Simulation summary

formula & space group & theory & cell volume per atom [Å³/atom] \\
\hline
SrSbPO6 & #149 & LAK & 12.8 \\
TiAuAl & #216 & DFT-LDA & 17.9 \\